{"compound": "monoclinic CaTi₂WO₈ (calcium titanium tungsten oxide)", "space_group": "C2/m", "system": "(100) slab, 7.0 Å thick", "method": "optB86b-vdW", "valence band maximum below the vacuum level [eV]": 7.4}
{"compound": "monoclinic Sr₂FeNbO₆ (strontium iron niobate)", "space_group": "P2₁/c", "system": "neutral vacant O site (site 3 of 3), 40-atom supercell, referenced to the pure elements", "method": "GGA-PBEsol", "remark": "not the ground state", "defect formation enthalpy ΔHf [eV]": 3.8}
{"compound": "Ti₃W₂Zn intermetallic", "system": "(110)-cut slab, around 9 angstroms thick, outermost titanium swapped out for vanadium", "method": "BLYP", "WF [eV]": 3.9}
{"compound": "rhombohedral HfZr₃Cr₂Mn₆ intermetallic", "space_group": "R3m", "method": "r²SCAN", "remark": "doubtful", "net magnetic moment μ [μ_B/atom]": 0.5}
{"compound": "monoclinic Hf₃ZrSeTe₇", "space_group": "Cm", "method": "OFR2", "remark": "doubtful: it includes the strain energy of another functional's geometry", "formation energy [eV atom⁻¹]": -1.0}
{"compound": "triclinic Hf₃ZrTi₂N₆ (hafnium zirconium titanium nitride)", "space_group": "P1", "system": "neutral vacant N site (next to 2 Hf, 2 Ti and 2 Zr), 36-atom supercell, referenced to the pure elements", "method": "r²SCAN", "defect formation enthalpy ΔHf [eV]": 3.4}
{"compound": "MgPt6Bi", "space_group": "P4/mmm", "system": "neutral Mg vacancy, 32-atom cell", "method": "r²SCAN+D3(BJ)", "N(E) within ~0.4 eV of EF [states/eV per atom]": 0.555}
{"compound": "hexagonal Sb₂Te", "method": "optB88-vdW", "N(E) within ~0.4 eV of EF [states/eV per atom]": 0.162}
{"compound": "monoclinic Sc₆AlN₇ (scandium aluminum nitride)", "space_group": "C2/m", "system": "neutral vacant N site (site 3 of 4), 42-atom supercell, referenced to the pure elements", "method": "HSE06", "remark": "doubtful: it includes the strain energy of another functional's geometry", "defect formation enthalpy ΔHf [eV]": 3.9}
{"compound": "monoclinic TaW₂Mo₃C₃ (tantalum tungsten molybdenum carbide)", "space_group": "Cm", "system": "neutral vacant Mo site (site 2 of 3), 27-atom supercell, referenced to the pure elements", "method": "r²SCAN", "remark": "doubtful: it includes the strain energy of another functional's geometry", "defect formation enthalpy ΔHf [eV]": 2.4}
{"compound": "cubic Ti₆Ga₂O (titanium gallium oxide)", "space_group": "Fm3̄m", "system": "(111) slab, 4.6 Å thick", "method": "HISS", "calculated VBM–CBM gap [eV]": 0.0}
{"compound": "rhombohedral Pt₃TeS₄Se", "space_group": "R3", "method": "HSE06+D3", "a-axis length [Å]": 6.306, "lattice parameter c [Å]": 15.52, "crystal density [g cm⁻³]": 8.575, "mean NN distance [Å]": 2.414, "average interlayer spacing [Å]": 5.173}
{"compound": "Ba3Ru4Ga4", "space_group": "I-42m", "system": "neutral Ga interstitial, 33-atom cell", "method": "r²SCAN", "calculated HOMO-LUMO gap [eV]": 0.000}
{"compound": "triclinic Na₂BSO₄F₃", "space_group": "P1̄", "system": "N-for-O substitution (site 2 of 4), 4.17% N doping", "method": "GGA-PBEsol", "remark": "doubtful: the cell isn't fully relaxed", "calculated max. energy gap near EF [eV]": 4.178, "calculated HOMO-LUMO gap [eV]": 0.951}
{"compound": "orthorhombic Ba₃Pd₂Ga₂ intermetallic", "space_group": "Immm", "system": "(010) slab, 9.8 Å thick", "method": "GGA-PBEsol", "γ_surf [J m-2]": 0.6}
{"compound": "rocksalt columbium carbide", "space_group": "Fm3̄m", "measured": "a = 4.458 Å (fcc)", "method": "GGA-PBEsol", "a-axis length [Å]": 4.450}
{"compound": "tetragonal MgZrIn₆ intermetallic", "space_group": "P4/mmm", "method": "r²SCAN", "a-axis length [Å]": 6.470, "lattice parameter c [Å]": 4.395}
{"compound": "rocksalt gallium monotelluride(110)", "space_group": "Fm3̄m", "system": "6.1 Å thick", "method": "HSE06", "N(E) within ~0.2 eV of EF [states/eV per atom]": 0.384}
{"compound": "monoclinic Au₆In₂Sn intermetallic", "space_group": "C2/m", "system": "(010) slab, 8.0 Å thick", "method": "HISS", "calculated VBM–CBM gap [eV]": 0.0}
{"compound": "C15 ZrMo2", "space_group": "Fd-3m", "system": "Sc substituting for Zr, 1 in 8", "method": "MACE-MPA-0 (machine-learned potential)", "substitution energy [eV]": 0.3}
{"compound": "orthorhombic Hf₆Fe₂CoN₆ (hafnium iron cobalt nitride)", "space_group": "Fmmm", "method": "GGA-PBEsol", "formation energy [eV atom⁻¹]": -1.6}
{"compound": "monoclinic Ga₆PSb₅", "space_group": "C2", "method": "HSE06", "crystal density [g cm⁻³]": 5.364, "mean NN distance [Å]": 2.539, "a-axis length [Å]": 13.46, "b [Å]": 6.019, "lattice parameter c [Å]": 8.525, "interaxial angle β in the conventional cell [°]": 108.4}
{"compound": "monoclinic InGaAl₄As₆ (indium gallium aluminum arsenide)", "space_group": "Pm", "system": "neutral antisite Ga on the Al sublattice (site 2 of 4), 24 atoms/cell", "method": "DD-PBE0", "calculated max. energy gap near EF [eV]": 1.535, "calculated HOMO-LUMO gap [eV]": 1.535}
{"compound": "tetradymite-type Sb₂SeTe₂", "system": "Fe-for-Sb substitution, 1/14 substitution", "method": "PBEsol+SOC", "remark": "doubtful: the moment doesn't fit the electron count, so bands are partly filled on this k-mesh", "total magnetic moment per cell [Bohr magnetons]": 4.886, "maximum local spin moment [Bohr magnetons]": 3.368, "maximum absolute local orbital moment [Bohr magnetons]": 0.110}